First-principles data

## reaction Ru(cymene)(chd)* → Ru(cymene)* + chd* on Ru(10-15) precovered with 5.9 O per nm², 1.69 nm² cell, chd: 1,3-cyclohexadiene, cymene: p-cymene
rev-vdW-DF2 results
remark: this method missed its lab check on clean surfaces' barriers; the barrier may be far too high, as the path may not begin at the reactant's lowest pose; the layer rearranges into a higher form than its reference, and a lower one may exist; the search may have missed a lower arrangement of the layer
TS energy vs. gas-phase reactant: -2.52 eV
transition-state energy relative to that on the clean surface, both referenced to the gas phase: 2.66 eV